Computed values

TiNb2MoSi8 [C222, orthorhombic], Bi_Si center (next to 1 Mo, 2 Nb, 9 Si and 2 Ti), 12.5% Bi doping by r2SCAN -> cell parameter a 8.754 angstrom, lattice parameter b 8.749 angstrom, lattice parameter c 4.847 angstrom, average distance from the dopant site to its 14 nearest neighbors 3.010 angstrom, change in cell volume per atom 9.214 %
Ga2AlN3 [R3] by PBE -> cell parameter a 5.521 angstrom, lattice parameter c 15.54 angstrom
InAlN2 [R3m, rhombohedral], Sn_In center, 1/7 substitution by r2SCAN -> cell parameter a 3.304 angstrom, lattice parameter c 16.48 angstrom, average distance from the dopant site to its 4 nearest neighbors 2.073 angstrom, change in cell volume per atom 0.526 %
Ag3Ge [P-6m2, hexagonal] by LDA -> cell parameter a 2.860 angstrom, lattice parameter c 9.216 angstrom, density 10.08 g cm⁻³, mean nearest-neighbor separation 2.833 angstrom, shortest interatomic distance 2.832 angstrom
Ga2AlPAs2 [P3m1, trigonal], Si_Ga center (next to 4 As), 12.5% Si doping by PBEsol -> cell parameter a 3.966 angstrom, lattice parameter c 9.641 angstrom, average distance from the dopant site to its 4 nearest neighbors 2.395 angstrom, change in cell volume per atom -0.018 %
Ge5Si7 [P3m1], P substituting for Si (site 4 of 7), 1 in 21 by PBE -> cell parameter a 3.956 angstrom, lattice parameter c 19.24 angstrom, average distance from the dopant site to its 4 nearest neighbors 2.405 angstrom, change in cell volume per atom -0.386 %
LiNi2Tl [P63/mmc], Ag substituting for Li, 1 in 6 by PBEsol -> cell parameter a 4.205 angstrom, lattice parameter c 7.503 angstrom, average distance from the dopant site to its 6 nearest neighbors 2.556 angstrom, change in cell volume per atom 1.447 %
Ge2SSe [Pmc21, orthorhombic] by rev-vdW-DF2 -> cell parameter a 3.788 angstrom, lattice parameter b 4.341 angstrom, lattice parameter c 10.79 angstrom, density 4.799 g cm⁻³, mean nearest-neighbor separation 2.486 angstrom, mean spacing of neighbouring layers 5.393 angstrom
BiSbTe3 [R3m, rhombohedral] by PBE+D3(BJ) -> cell parameter a 4.320 angstrom, lattice parameter c 30.02 angstrom, density 7.327 g cm⁻³, mean nearest-neighbor separation 3.057 angstrom, mean spacing of neighbouring layers 10.01 angstrom
YSc4N5 [R-3m, rhombohedral] by PBEsol -> cell parameter a 3.218 angstrom, lattice parameter c 39.42 angstrom
ZrN [Immm, orthorhombic] by PBE -> cell parameter a 3.248 angstrom, lattice parameter b 3.251 angstrom, lattice parameter c 4.598 angstrom, density 7.199 g cm⁻³, mean nearest-neighbor separation 2.298 angstrom, average nearest-neighbor distance around N (CN = 6) 2.298 angstrom; vs expt.: ZrN (NaCl type, Fm-3m): density 7.349 g/cm³ (X-ray density)
Fe2SbAsS2 [Pc, monoclinic] by PBE -> cell parameter a 5.913 angstrom, lattice parameter b 5.816 angstrom, lattice parameter c 5.916 angstrom, density 6.568 g cm⁻³, mean nearest-neighbor separation 2.288 angstrom, β angle of the conventional unit cell 112.2 deg
WVSe2Te2 [P-6m2, hexagonal] by rVV10 -> cell parameter a 3.477 angstrom, lattice parameter c 13.64 angstrom
Si3Ge5 [Cm, monoclinic] by PBEsol -> cell parameter a 14.66 angstrom, lattice parameter b 3.938 angstrom, lattice parameter c 6.808 angstrom, β angle of the conventional unit cell 117.6 deg
TaRuCoAl [P4mm], Ni substituting for Ru, 1 in 8 by PBEsol -> cell parameter a 3.050 angstrom, lattice parameter c 5.824 angstrom, average distance from the dopant site to its 14 nearest neighbors 2.784 angstrom, change in cell volume per atom -0.617 %
pyrite-type PdSb2 by PBEsol -> cell parameter a 6.470 angstrom, density 8.584 g cm⁻³, mean nearest-neighbor separation 2.678 angstrom, shortest interatomic distance 2.678 angstrom; vs expt.: a = 6.459 Å (pyrite), density 8.625 g/cm³ (pyrite, 298 K)
Nb2CN [P-6m2, hexagonal], B_C center, 1/12 substitution by r2SCAN -> cell parameter a 3.010 angstrom, lattice parameter c 5.727 angstrom, average distance from the dopant site to its 6 nearest neighbors 2.263 angstrom, change in cell volume per atom 0.483 %
Sc3InN4 [I4/mmm], Pb substituting for In, 1 in 4 by PBEsol -> cell parameter a 4.528 angstrom, lattice parameter c 9.129 angstrom, average distance from the dopant site to its 6 nearest neighbors 2.350 angstrom, change in cell volume per atom 1.546 %
YCBr, sheet by PBE -> cell parameter a 3.792 angstrom, lattice parameter b 7.038 angstrom, geometric thickness (center to center of the outermost atoms) 6.667 angstrom
SnSi7 [Amm2] by r2SCAN -> cell parameter a 3.939 angstrom, lattice parameter b 7.903 angstrom, lattice parameter c 11.17 angstrom
BaCuZnAs2 [I-4m2], Sr substituting for Ba, 1 in 5 by PBE -> cell parameter a 4.151 angstrom, lattice parameter c 12.71 angstrom, average distance from the dopant site to its 20 nearest neighbors 3.704 angstrom, change in cell volume per atom -1.166 %
InGa2PAs2 [Imm2, orthorhombic] by PBEsol -> cell parameter a 4.037 angstrom, lattice parameter b 4.053 angstrom, lattice parameter c 17.26 angstrom
Pt2GeSi [P21/m, monoclinic] by PBEsol -> cell parameter a 5.662 angstrom, lattice parameter b 3.640 angstrom, lattice parameter c 6.050 angstrom, density 13.07 g cm⁻³, mean nearest-neighbor separation 2.445 angstrom, β angle of the conventional unit cell 90.26 deg
rock-salt VC [Fm-3m], N substituting for C, 1 in 16 by r2SCAN -> cell parameter a 4.146 angstrom, average distance from the dopant site to its 6 nearest neighbors 2.132 angstrom, change in cell volume per atom -0.134 %